Calculated properties

Boltzmann equation in r2SCAN, with Si's mass set to 72.6 gives monoclinic Cu2SiS3 (temperature: 300, mass of: Si, mass: 72.6) a relative coherence contribution to the lattice thermal conductivity at 300 K (BTE, r2SCAN, one element's mass changed) of 3.05 %, a four-phonon scattering fraction for heat-carrying modes at 300 K from the Boltzmann transport equation with r2SCAN and an altered atomic mass for one element of 12.5 %, a mean free path above which phonons carry half of the heat at 300 K (Boltzmann transport equation, r²SCAN, altered mass for one element) of 131.5 nm, a lattice thermal conductivity along the a axis at 300 K from the Boltzmann transport equation in r2SCAN with the atomic mass of one element changed of 5.56 W/m-K, a κ_l,b (300 K, BTE, r2SCAN, mass substitution on one element) of 5.02 W/m-K and a κ_ph ∥ c (300 K, phonon BTE, DFT-r2SCAN, modified mass for one element) of 5.49 W/m-K.
r2SCAN+U predicts that orthorhombic FeSbO4 (space group Cmmm, #65) (temperature: 300) has a four-phonon scattering fraction for heat-carrying modes at 300 K from the Boltzmann transport equation with r2SCAN+U of 3.9 % and a Λ_50 (r2SCAN+U phonon BTE, 300 K) of 58.6 nm.
DFT-PBEsol gives trigonal SrMg2Sb2 (space group P-3m1, #164) (temperature: 300) a κ_lat,c (300 K, BTE, PBEsol) of 6.31 W/m-K.
DFT-r2SCAN predicts that the (010) surface of Fe2Pt3Al (space group Cmmm) has a γ_surf of 2.0 J/m^2.